DFT results

| crystal | symmetry | theory | remark | result |
|---|---|---|---|---|
| orthorhombic Ti3ZrC3 | Cmcm | BLYP | - | mean density of states in a window of roughly ±0.4 eV centred on E_F 0.469 states/eV per atom |
| SrAu5Zn | I-4m2 | HSE | doubtful: it includes the strain energy of another functional's geometry | ΔH_f -0.4 eV/atom |